Simulation summary

1. monoclinic La$_{4}$Sc$_{2}$Y$_{5}$ (C2/m): DFT-r2SCAN second-order elastic constant C$_{44}$ 24.8 GPa, second-order elastic constant C$_{55}$ 13.5 GPa, second-order elastic constant C$_{66}$ 16.2 GPa, second-order elastic constant C$_{15}$ -4.8 GPa, second-order elastic constant C$_{25}$ -5.2 GPa, second-order elastic constant C$_{35}$ 12.8 GPa
2. HfNi9Ge2 (P4/mmm): DFT-r2SCAN second-order elastic constant C$_{11}$ 292 GPa, second-order elastic constant C$_{12}$ 165 GPa, second-order elastic constant C$_{13}$ 168 GPa, second-order elastic constant C$_{33}$ 287 GPa, second-order elastic constant C$_{44}$ 122 GPa, second-order elastic constant C$_{66}$ 113 GPa
3. trigonal magnesium dibromide (P$\bar{3}$m1): r2SCAN+rVV10 second-order elastic constant C$_{11}$ 64.4 GPa, second-order elastic constant C$_{12}$ 17.6 GPa, second-order elastic constant C$_{13}$ 7.3 GPa, second-order elastic constant C$_{33}$ 24.3 GPa, second-order elastic constant C$_{44}$ 5.8 GPa, second-order elastic constant C$_{14}$ -1.5 GPa
4. orthorhombic Ir$_{6}$MgSc$_{5}$ (Immm): DFT-r2SCAN second-order elastic constant C$_{44}$ 92.6 GPa, second-order elastic constant C$_{55}$ 78.4 GPa, second-order elastic constant C$_{66}$ 92.6 GPa